| crystal | space group | system | theory | result |
|---|---|---|---|---|
| Ti3Nb13 | Amm2 | Hf substituting for Nb (site 2 of 7), 7.69% Hf | r²SCAN | N(E) within ~0.4 eV of E_F 1.427 states/eV per atom |
| ZrW13B14 | C2 | - | HSE | N(E) within ~0.4 eV of E_F 0.303 states/eV per atom |
| Rh6Mn2B | Fm-3m, No. 225 | neutral boron self-interstitial, 36-atom supercell | r²SCAN | N(E) within ~0.4 eV of E_F 0.863 states/eV per atom; degree of spin polarisation around E_F 28.97 % |
| NbZrTe4 | P-3m1, No. 164 | - | TM | N(E) within ~0.4 eV of E_F 0.498 states/eV per atom |
| LaRh2Si2N | I4/mmm | F substituting for N, 1 in 5 | HSE12 | N(E) within ~0.4 eV of E_F 0.210 states/eV per atom |
| Al3Ru4B2 | P4/mmm, No. 123 | neutral antisite aluminum on the boron sublattice, 36-atom supercell | rev-vdW-DF2 | N(E) within ~0.4 eV of E_F 0.297 states/eV per atom |
| SnPd6Sb2 | P-62m, No. 189 | neutral antisite antimony on the palladium sublattice (12-fold site), 27-atom supercell | r2SCAN+SOC | N(E) within ~0.4 eV of E_F 0.378 states/eV per atom |
| NiAs-type TiSe | - | scandium substitutional on titanium, 1/18 substitution | r²SCAN | N(E) within ~0.4 eV of E_F 0.691 states/eV per atom |
| GaNb6Ti | Amm2, No. 38 | manganese substitutional on titanium, 1/4 substitution | HISS | N(E) within ~0.4 eV of E_F 0.722 states/eV per atom |
| ZnTi2N MAX phase | - | palladium substitutional on zinc, 1/8 substitution | EV93 | N(E) within ~0.4 eV of E_F 0.572 states/eV per atom |
| Ti3CS | Cmcm, No. 63 | neutral oxygen interstitial, 30-atom supercell | r²SCAN | N(E) within ~0.4 eV of E_F 0.429 states/eV per atom |
| Zr3SeTe5 | P3m1 | neutral Zr vacancy (site 3 of 3), 36-atom cell | HISS | N(E) within ~0.4 eV of E_F 0.247 states/eV per atom |